With MS0, we obtain for the (001) surface of RuSeTe in P213 (6.2 Å film) an electron affinity χ of 4.0 eV.
Calculations on a (0001)-oriented surface of AlP3 (aluminum phosphide) in R-3m (9.1 Å film) with PBEsol yield an electron affinity χ of 5.2 eV.
With PBEsol, we obtain for the (11-20) surface of Sc6TeO12 in R-3 (9.2 Å film) an electron affinity χ of 2.1 eV.
Calculations on a 2D sheet of TeSe2 in R-3m (1 layer) with rVV10 yield an electron affinity χ of 5.3 eV.
Calculations on a 2D sheet of TlOCl in Pmmn (1 layer) with r²SCAN+D3(BJ) yield an electron affinity χ of 6.4 eV.
Calculations on BaAs2P(001) in C2/m (13.5 Å film) with r²SCAN yield an electron affinity χ of 3.3 eV.
Calculations on the (100) surface of KNa2VSe4 in I-42m (11.2 Å film) with HSE06 yield an electron affinity χ of 4.1 eV.
With r²SCAN+D3(BJ), we obtain for YTaN2O(110) in Pmc2_1 (6.3 Å film) an electron affinity χ of 3.8 eV.